Calculated properties

polar o-HfO2 co-doped on the cation sublattice with Mg (3.12%) and Mo (3.12%), fully relaxed (zero stress), one Hf30MgMoO64 SQS realization, single ferroelectric domain, Voigt axes 1 ∥ long lattice vector and 3 ∥ P counted from fluorite by r2SCAN+rVV10 → clamped-ion e33 0.62 C m⁻², internal-strain term of e33 -2.09 C m⁻², clamped-ion elastic stiffness constant c33 453 GPa
wurtzite AlN with 25% Ca and 25% Sn on the cation sublattice, zero stress, one Al24Ca12Sn12N48 special quasirandom structure (SQS), single-domain by r2SCAN+rVV10 → clamped-ion e33 -0.46 C m⁻², internal-strain term of e33 2.09 C m⁻², clamped-ion elastic stiffness constant c33 339 GPa
wurtzite GaN with 4.17% Ca and 4.17% Sn on the cation sublattice, zero stress, one Ga44Ca2Sn2N48 special quasirandom structure (SQS), single-domain by r2SCAN+rVV10 → clamped-ion e33 -0.84 C m⁻², internal-strain term of e33 1.72 C m⁻², clamped-ion elastic stiffness constant c33 436 GPa
Pca2₁ ZrO2 with 12.5% Al on cation sites, compensated by vacancies on 3.12% of O sites, (001) film, +2% biaxial strain, Zr28Al4O62 SQS cell, single domain, axis 1 = long axis, axis 3 ∥ P (fluorite reference) by r2SCAN+rVV10 (remark: the polar phase is strongly distorted; a more distorted form of the stress-free polar phase is lower) → clamped-ion e33 0.41 C m⁻², internal-strain term of e33 -3.23 C m⁻², clamped-ion elastic stiffness constant c33 400 GPa
beryllium-doped wurtzite ZnO (8.33% of cation sites), (0001)-oriented film at +3% biaxial strain, single Zn44Be4O48 special quasirandom structure, monodomain by r2SCAN+rVV10 → clamped-ion e33 -0.56 C m⁻², internal-strain term of e33 2.37 C m⁻², clamped-ion elastic stiffness constant c33 282 GPa
wurtzite GaN with 12.5% Be and 12.5% Ge on the cation sublattice, zero stress, one Ga36Be6Ge6N48 special quasirandom structure (SQS), single-domain by r2SCAN+rVV10 → clamped-ion e33 -0.82 C m⁻², internal-strain term of e33 1.45 C m⁻², clamped-ion elastic stiffness constant c33 478 GPa
polar orthorhombic (Pca21) Hf0.5Zr0.5O2 with Ge on 3.12% of the cation sites and Ce on 3.12% of the cation sites, stress-free, one quasi-random Hf15Zr15GeCeO64 cell, single domain, axis 1 the long one and 3 along the polarization as counted from fluorite by r2SCAN+rVV10 → clamped-ion e33 0.62 C m⁻², internal-strain term of e33 -2.24 C m⁻², clamped-ion elastic stiffness constant c33 437 GPa